Simulation summary

GaIn5N5As (P3m1) by DFT-r2SCAN -> ρ_calc 6.561 g/cm^3, mean nearest-neighbour distance 2.149 Å, unit-cell parameter a 3.564 Å, cell parameter along the c axis 18.15 Å, average N-site bond length (4 nearest neighbors) 2.154 Å